First-principles data

clean (110) surface of molybdenum, reaction MoO2Cl2 → MoO2Cl* + Cl* at a full inhibitor layer of acetylacetone (enol) (bound by Hacac → C5H7O2* + ½ H2; 3.3 per nm²), less one molecule per cell,, cell footprint 1.54 nm², gas pressure set to 10 Pa by transition-state theory on r²SCAN+rVV10 (remark: not checked against measurements; from a constrained structure, not a true saddle; its electronic state is in doubt; the product can fall back, so it assumes a further step that takes 1 s; with estimated vibrations) → lg(r_net / s⁻¹) per site, competing pathways excluded, T = 250 °C -4.5, lg(r_net / s⁻¹) per site, competing pathways excluded, T = 400 °C -3.5, lg(r_net / s⁻¹) per site, competing pathways excluded, T = 550 °C -2.8